Compound; Case; Functional; Remark; Principal ¹⁹⁷Au hyperfine value (smallest in size) [MHz]; Principal ¹⁹⁷Au hyperfine value (middle in size) [MHz]; Principal ¹⁹⁷Au hyperfine value (largest in size) [MHz]; Core-polarization part of the isotropic ¹⁹⁷Au hyperfine coupling [MHz]
β-Si3N4; point defect Au_i, charge 0, spin 1/2, about C3h symmetry, nucleus: Au with 9 N at 2.54 to 2.88 Å and 3 Si at 2.70 Å, part of the defect and with the most spin; HSE06; transition-metal guests' couplings missed their lab check; 2561; 2561; 2564; 13.2